- amorphous In-Ga-Zn-O (In:Ga:Zn = 2:1:3), O atom (neighbours Zn at 2.05 Å (which has 5 O), Zn at 2.08 Å (4 O), In at 2.16 Å (5 O), In at 2.16 Å (5 O); 3.47 Å from the defect) at an O vacancy (charge +1; the missing O was bonded to 2 In and 2 Zn; nearest metals In at 1.8 Å, Zn at 1.8 Å, Zn at 2.4 Å, In at 2.4 Å and Zn at 3.7 Å): DFT-r2SCAN (remark: not checked against measurements; a learned potential made the glass; it may ionize in a larger cell; this form is never the stable one in HSE06) isotropic ¹⁷O hyperfine coupling -41.4 MHz, principal ¹⁷O hyperfine value (smallest in size) -31.7 MHz, principal ¹⁷O hyperfine value (middle in size) -31.9 MHz, principal ¹⁷O hyperfine value (largest in size) -60.7 MHz
- cubic BAs (F4̄3m), In_B, neutral, 1e20 defects/cm³: PBEsol (partly with r2SCAN force constants) + T-matrix and Boltzmann transport (remark: the same calculation in r2SCAN missed its lab check; from a small supercell, whose images affect the defect strongly) lattice thermal conductivity at 200 K 170 W/(m K), lattice thermal conductivity at 400 K 115 W/(m K), lattice thermal conductivity at 600 K 92.5 W/(m K)
- single In atom on freestanding graphene containing a 21.8° tilt grain boundary composed of 5-7 rings: r2SCAN+rVV10 (remark: not checked against measurements) barrier to pass through the sheet from where it lands 8.96 eV
- sapphire (Al₂O₃), Mg_Al–Hᵢ, charge +2, spin 1, about C1 symmetry, nucleus: Al with 6 O at 1.83 to 2.00 Å, 3.26 Å from the atom with the most spin: PBEsol on HSE06 geometries quadrupole coupling eQVzz/h of ²⁷Al -2.48 MHz, net spin on the atom (in its Voronoi cell) -0.005 electrons